FeLaBaO₄ in I4mm was studied in r²SCAN+U, where its magnetization M equals 0.00 μB per atom.
Within r2SCAN, Al₄ZnON₄ in Cmc2₁ is found to have a magnetization M of 0.00 μB per atom.